crystal & case & method & remark & result \\
\hline
bare (0001) face of ruthenium & reaction [C4H9S]* + TiBr4 → Br* + [C4H9S]TiBr3 at a full inhibitor layer of butanethiol (bound by BuSH → C4H9S* + ½ H2; 5.7 per nm²), 1.57 nm² periodic slab, gas held at 10 Pa & transition-state theory on r²SCAN+rVV10 & not checked against measurements; from a constrained structure, not a true saddle; the top may be a constrained point on the way into the layer; with estimated vibrations & log10 of the net rate per site in s⁻¹ at 250 °C, ignoring competing reactions -20.2; log10 of the net rate per site in s⁻¹ at 400 °C, ignoring competing reactions -15.8; log10 of the net rate per site in s⁻¹ at 550 °C, ignoring competing reactions -12.9 \\
amorphous HfO2 with 6.7 F per nm² & reaction F* + HfCl4 → Cl* + HfFCl3 at a full inhibitor layer of aniline (bound by aniline → aniline*; 3.3 per nm²), 1.19 nm² cell, gas at 10 Pa & transition-state theory on ωB97M-V//r²SCAN+rVV10 & not checked against measurements; from a constrained structure, not a true saddle; one patch of a glass that a learned potential made; the slab has a lower form; the top may be a constrained point on the way into the layer; with estimated vibrations & log10 of the net rate per site in s⁻¹ at 150 °C, ignoring competing reactions 0.4; log10 of the net rate per site in s⁻¹ at 250 °C, ignoring competing reactions 0.1; log10 of the net rate per site in s⁻¹ at 350 °C, ignoring competing reactions 0.0 \\